DFT results

Formula  Symmetry  Functional  Result
Na2MgCrH6  P4/mmm  r2SCAN  mean Bader basin volume V_Bader of Na 9.2 Å³; mean Bader basin volume V_Bader of Mg 5.7 Å³; mean Bader basin volume V_Bader of Cr 13.0 Å³; mean Bader basin volume V_Bader of H 11.4 Å³
RbCdRuCl₆  C2, No. 5  r2SCAN+rVV10  mean Bader basin volume V_Bader of Rb 28.6 Å³; mean Bader basin volume V_Bader of Cd 16.1 Å³; mean Bader basin volume V_Bader of Ru 13.4 Å³; mean Bader basin volume V_Bader of Cl 30.5 Å³
Na₂Ga₂SiS₆  Fdd2, No. 43  r2SCAN  mean Bader basin volume V_Bader of Na 10.8 Å³; mean Bader basin volume V_Bader of Ga 12.2 Å³; mean Bader basin volume V_Bader of Si 5.6 Å³; mean Bader basin volume V_Bader of S 33.7 Å³
SrCaPb  Pnma, No. 62  r2SCAN  mean Bader basin volume V_Bader of Sr 24.3 Å³; mean Bader basin volume V_Bader of Ca 17.4 Å³; mean Bader basin volume V_Bader of Pb 65.5 Å³
BaNb₂O₃(PO₄)₂  R3̄m, No. 166  r2SCAN  mean Bader basin volume V_Bader of Ba 25.0 Å³; mean Bader basin volume V_Bader of Nb 8.9 Å³; mean Bader basin volume V_Bader of P 2.9 Å³; mean Bader basin volume V_Bader of O 16.3 Å³
trigonal Fe₃B₇O₁₃I boracite  -  r2SCAN+U  mean Bader basin volume V_Bader of Fe 11.0 Å³; mean Bader basin volume V_Bader of B 1.2 Å³; mean Bader basin volume V_Bader of O 11.8 Å³; mean Bader basin volume V_Bader of I 35.5 Å³
NiMnO2(OH)  Cmc21  r2SCAN+U  mean Bader basin volume V_Bader of Ni 8.6 Å³; mean Bader basin volume V_Bader of Mn 8.9 Å³; mean Bader basin volume V_Bader of O 12.1 Å³; mean Bader basin volume V_Bader of H 1.4 Å³
UTe₄Cl₆  C2/m, No. 12  r2SCAN+rVV10  mean Bader basin volume V_Bader of U 18.6 Å³; mean Bader basin volume V_Bader of Te 36.4 Å³; mean Bader basin volume V_Bader of Cl 32.8 Å³
GaAsO3  Cm  r2SCAN  mean Bader basin volume V_Bader of Ga 7.6 Å³; mean Bader basin volume V_Bader of As 15.3 Å³; mean Bader basin volume V_Bader of O 13.2 Å³
HfZr₂Rh  Cmcm, No. 63  r2SCAN  mean Bader basin volume V_Bader of Hf 19.5 Å³; mean Bader basin volume V_Bader of Zr 19.1 Å³; mean Bader basin volume V_Bader of Rh 24.6 Å³
CsNaFeO3  Cmcm  r2SCAN+U  mean Bader basin volume V_Bader of Cs 30.3 Å³; mean Bader basin volume V_Bader of Na 8.4 Å³; mean Bader basin volume V_Bader of Fe 7.9 Å³; mean Bader basin volume V_Bader of O 15.0 Å³
V11W2  R-3m  r2SCAN  mean Bader basin volume V_Bader of V 12.8 Å³; mean Bader basin volume V_Bader of W 20.1 Å³
Sc8Ru2Ga  Imm2  r2SCAN  mean Bader basin volume V_Bader of Sc 13.6 Å³; mean Bader basin volume V_Bader of Ru 40.7 Å³; mean Bader basin volume V_Bader of Ga 36.4 Å³
BaSrPdO₄  I4mm, No. 107  r2SCAN  mean Bader basin volume V_Bader of Ba 22.5 Å³; mean Bader basin volume V_Bader of Sr 16.7 Å³; mean Bader basin volume V_Bader of Pd 10.7 Å³; mean Bader basin volume V_Bader of O 13.2 Å³
ScFeNiP₂  I4̄m2, No. 119  r2SCAN  mean Bader basin volume V_Bader of Sc 10.6 Å³; mean Bader basin volume V_Bader of Fe 11.1 Å³; mean Bader basin volume V_Bader of Ni 11.2 Å³; mean Bader basin volume V_Bader of P 16.0 Å³
TlUSe₂Cl  P2₁/m, No. 11  r2SCAN+rVV10  mean Bader basin volume V_Bader of Tl 31.3 Å³; mean Bader basin volume V_Bader of U 20.6 Å³; mean Bader basin volume V_Bader of Se 33.9 Å³; mean Bader basin volume V_Bader of Cl 33.8 Å³
Sr4Pd3Ag  Pmm2  r2SCAN  mean Bader basin volume V_Bader of Sr 21.4 Å³; mean Bader basin volume V_Bader of Pd 35.0 Å³; mean Bader basin volume V_Bader of Ag 34.8 Å³
Na₂MgThTe₄  P2/m, No. 10  r2SCAN+rVV10  mean Bader basin volume V_Bader of Na 10.1 Å³; mean Bader basin volume V_Bader of Mg 7.2 Å³; mean Bader basin volume V_Bader of Th 23.6 Å³; mean Bader basin volume V_Bader of Te 49.6 Å³
AgAu₅Zn₆  Cmmm, No. 65  r2SCAN  mean Bader basin volume V_Bader of Ag 16.9 Å³; mean Bader basin volume V_Bader of Au 20.2 Å³; mean Bader basin volume V_Bader of Zn 11.6 Å³
delta′-dititanium nitride  I4₁/amd, No. 141  r2SCAN  mean Bader basin volume V_Bader of Ti 12.9 Å³; mean Bader basin volume V_Bader of N 11.9 Å³
Ta3FeRu2  P4/mmm  r2SCAN  mean Bader basin volume V_Bader of Ta 14.0 Å³; mean Bader basin volume V_Bader of Fe 13.6 Å³; mean Bader basin volume V_Bader of Ru 18.2 Å³
LaRhPt₂  R3̄m, No. 166  r2SCAN  mean Bader basin volume V_Bader of La 19.7 Å³; mean Bader basin volume V_Bader of Rh 16.8 Å³; mean Bader basin volume V_Bader of Pt 19.5 Å³
YSc₅Rh₄  P4/mmm, No. 123  r2SCAN  mean Bader basin volume V_Bader of Y 30.2 Å³; mean Bader basin volume V_Bader of Sc 12.3 Å³; mean Bader basin volume V_Bader of Rh 24.6 Å³
C₂₂H₂₈N₆O₈Zn  P1̄, No. 2  r2SCAN+rVV10  mean Bader basin volume V_Bader of N 12.9 Å³; mean Bader basin volume V_Bader of H 4.6 Å³; mean Bader basin volume V_Bader of Zn 9.1 Å³; mean Bader basin volume V_Bader of C 8.9 Å³; mean Bader basin volume V_Bader of O 17.5 Å³